Simulation summary

HSE06 predicts that Fe on Ga's site next to Sc on Ga's site in wurtzite GaN (P63mc) (charge 0, spin 5/2, about C1 symmetry, nucleus: Ga with 4 N at 1.94 to 1.96 Å, 3.2 Å from the atom with the most spin) (remark: the isotropic part lacks core polarization) has a smallest-magnitude principal value of the ⁶⁹Ga hyperfine tensor of 5.49 MHz, an intermediate-magnitude principal value of the ⁶⁹Ga hyperfine tensor of 6.15 MHz and a ⁶⁹Ga principal hyperfine coupling constant (largest in magnitude) of 9.23 MHz.